Calculated properties

According to r²SCAN on HSE06 geometries, Si on Zr's site next to a vacancy of O in monoclinic ZrO2 (P21/c) (charge -1, spin 1/2, on the O site with 3 Zr at a mean 2.09 Å, about C1 symmetry, nucleus: O with 1 Si at 1.69 Å and 2 Zr at 2.10 to 2.22 Å, 1.69 Å from the atom with the most spin) has a ¹⁷O NQCC of -2.85 MHz and a spin-up minus spin-down electron count in the atom's Voronoi cell of 0.038 electrons. At the r²SCAN level, Cu at the Ti position (CuTi) in rutile (titanium(IV) oxide) (total spin moment of 2 μB in the -1 charge state and 1 μB in the -2 charge state) (remark: depends on the cell's size) shows a ΔQ in the one-dimensional configuration coordinate diagram (-1/-2) of 1.34 amu^½ Å and a largest shift in atomic position between the relaxed -1 and -2 charge states of 0.10 Å. According to r²SCAN, the vacancy–Ba complex (VO–BaHf) in monoclinic hafnium dioxide (O site, CN = 3 (Hf), d$_{avg}$ = 2.08 Å, M = 0 μB (q = 0), 1 μB (q = -1)) (remark: from an extrapolated curve; such barriers missed their lab check, and real ones can be far lower) has an electron capture barrier from Marcus theory (initial charge state 0) of 0.06 eV. According to ωB97X-D3(BJ), gaseous Pd(OH)(Me-amd) (name: (N,N'-dimethylacetamidinato)(hydroxo)palladium) has an interatomic distance d(Pd-O) of 1.921 Å, a shortest Pd–N bond length (central atom to ligand) of 1.976 Å, a longest center-to-ligand Pd–N distance of 2.061 Å, a N–Pd–N valence angle of 65 deg, a smallest N–Pd–O bond angle of 110 deg and a max. bond angle N-Pd-O of 174 deg. At the PBEsol ΔSCF on r²SCAN+rVV10 geometries level, a surface Si atom (bonded to 4 Ni and Si, and to Cl of the adsorbate; level with the adsorbate-free surface's top heavy atom; one of 2 alike) beside intact adsorbed InCl3 on clean NiSi(010) (Pnma setting, b the shortest axis) (areal coverage of 0.89 per square nanometer) (remark: its lab check passed, but had no case like this; the thin slab distorts; the surface is metastable, as it has a lower form; partly dissociated, with a bond stretched by over 18%; at best metastable, as a reacted form is lower) shows a BE(Si 2p3/2) relative to the Fermi edge with single-line experimental calibration of 100.06 eV and an E$_{B}$(Si 2p3/2) − E$_{B}$(substrate Si 2p3/2) of 0.29 eV. At the HSE06 level, the vacancy–F complex (VO–FO) in zircon-type ZrSiO$_{4}$ (charge -2, spin 1/2, about Cs symmetry, nucleus: Si with 4 O at 1.63 to 1.67 Å, 2.8 Å from the atom with the most spin) shows a spin-up minus spin-down electron count in the atom's Voronoi cell of -0.009 electrons, an integrated p spin density inside the atomic PAW sphere of -0.002 electrons and a d-projected spin magnetization within the atom's PAW sphere of -0.001 electrons. At the rev-vdW-DF2//r²SCAN+rVV10 level, AlN(0001) with every outermost Al singly capped (NH$_{2}$:NH$_{3}$ = 3:1), after adsorptive uptake of 8.0 HCl nm⁻² (1.00 nm² slab cell) (remark: the polar slab has an unscreened field) shows a modification-induced vacuum level shift, measured against the potential deep inside the slab of 1.61 eV. At the G0W0@ωB97X-D3(BJ)//ωB97X-D3(BJ) level, gaseous SnH(SiH3) (name: hydrido(silyl)tin) shows a binding energy of the occupied level numbered 1 from the HOMO, degenerate sets counted once of 8.4 eV. At the r²SCAN+rVV10 level, H-terminated Si$_{0.5}$Ge$_{0.5}$(100)-(2×1) (one H per dimer atom) after adsorption of 6.5 O atoms/nm² (1.23 nm² slab cell) (remark: a rebuilt layer, which a real surface needn't reach; one random arrangement of the alloy) shows a ⟨q$_{Bader}$⟩ before modification, lifted surface Si bonded to 1 added O of 0.85 e and an average Bader charge after modification on lifted surface Si bonded to 1 added O of 2.40 e. According to HSE06 on r²SCAN geometries, Co interstitial in a-Al$_{2}$SiO$_{5}$ (q = +2 e, averaged over the simulation cells) (remark: not checked against measurements; a learned potential made the glass) has a diffusion barrier for 10 Å of travel starting at the global-minimum site of 2.40 eV. At the r²SCAN+rVV10 level, the reaction N-H* + Ti(OiPr)4 → N-Ti(OiPr)3* + iPrOH (first ligand exchange) on NH-terminated TiN(111) with NH at every N site of the next layer (in-plane supercell area 0.93 nm²) (remark: this method missed its lab check on barriers; a higher saddle may lie on the way; crowded by its periodic images) shows an activation barrier relative to the adsorbed state of 0.76 eV, a transition-state energy relative to the separated reactants of -0.50 eV and a reverse activation barrier measured from the adsorbed final state of 0.01 eV. According to LDA, the Ruddlesden–Popper (RP) compound Sr$_{4}$Zr$_{3}$O$_{10}$ (coherent (001) film at -2% biaxial strain, one P21/c domain, ideal R-P cell axes chosen so that a ≤ b, 0 K, strain held constant) (remark: not checked against measurements; the Ruddlesden-Popper cell can't hold tilts that may lower it) has an isotropic average of the static dielectric tensor of 28.1, an out-of-plane ε(0) of 23.1, a zero-frequency relative permittivity along a of 30.6, a static dielectric constant along b of 30.6 and a static relative permittivity along the c axis of 23.1. According to PBEsol on HSE06 geometries, Mo at the Si position (MoSi) in 4H-carborundum (4H polytype, charge +1, spin 1/2, on the quasi-cubic site of Si, about Cs symmetry, nucleus: C with 4 Si at 1.88 to 1.89 Å, 4.84 Å from the atom with the most spin, mean of 2 alike) (remark: a mean over unlike nuclei or directions) has a ¹³C isotropic hyperfine parameter a$_{iso}$ of 2.64 MHz, an axial component b of the carbon-13 hyperfine tensor (A∥ = a + 2b) of 0.55 MHz and a spin-up minus spin-down electron count in the atom's Voronoi cell of 0.005 electrons. At the optB88-vdW//rev-vdW-DF2 level, the reaction AlCl3* → AlCl2* + Cl* on Al/Co-terminated CoAl(110) precovered with 3.3 CH2CHCH2 per nm² (0.91 nm² cell) (remark: the same calculation in rev-vdW-DF2 missed its lab check on clean surfaces' barriers; the barrier may be too high, as the path starts above the reactants' lowest state; the saddle has no imaginary mode on a rigid slab; the layer rearranges into a higher form than its reference, and a lower one may exist; the clean surface's value is doubtful) shows a ΔE$_{a}$,app (covered − clean), with gas-phase reference states of -0.07 eV. At the LDA level, w-ZnO:Ca with Ca at 25% of cation sites ((0001) film, +3% biaxial strain, Zn$_{36}$Ca$_{12}$O$_{48}$ SQS cell, homogeneous polarization switching via the h-BN-like structure) (remark: the same calculation in r2SCAN+rVV10 missed its lab check; real films switch at far lower fields) shows a theoretical intrinsic coercivity from the steepest slope of the polarization-reversal path, forward of 12.0 MV/cm and a homogeneous-switching coercive field from the path's steepest slope, backward of 11.6 MV/cm. According to HSE06 on r²SCAN+rVV10 geometries, (Li, Ti)-codoped AlN in the rocksalt structure (2.08% and 4.17% of cation sites, respectively) (0 GPa, Al$_{45}$Ti$_{2}$LiN$_{48}$ quasirandom supercell, single configuration) (remark: this method missed its lab check) has a computed band gap (counting any defect levels) of 2.4 eV.